First-principles data

r2SCAN predicts that an O atom (bonded to 2 In and 1 Zn; 2.98 Å from the defect) at an O vacancy (charge +2; the missing O was bonded to 1 In and 2 Ga; nearest metals Ga at 1.9 Å, Ga at 2.0 Å, In at 2.4 Å, Ga at 3.3 Å and Ga at 3.5 Å) in low-density non-crystalline InGaZnO₄ (mass density 4.75 g/cm³) (remark: such values missed their lab check; a learned potential made the glass) has an electric quadrupole coupling constant C_Q of the O-17 nucleus of 6.23 MHz and an electric-field-gradient (EFG) asymmetry η of 0.37.